trigonal Al₆As₅Sb (P3m1), Ge(As) center (site 2 of 5), 20% Ge doping
functional: DFT-PBEsol
remark: doubtful
cell spin magnetic moment: 0.125 μB
maximum local spin moment: 0.041 μB

aluminium, Zn(Al) center, 1 of 27 replaced
functional: SevenNet-0 (machine-learned potential)
ΔE_sub: 0.07 eV

monoclinic WMoTe₄ (tungsten molybdenum telluride) (Cm)
functional: MACE-MPA-0+D3(BJ) (machine-learned potential)
compression modulus: 39 GPa

monoclinic Ti₆CN₅ (P2/m), C(N) (q = 0) center (site 3 of 3), 24-site supercell, all Δμ = 0 relative to the elemental phases
functional: DFT-PBEsol
defect formation energy: 2.00 eV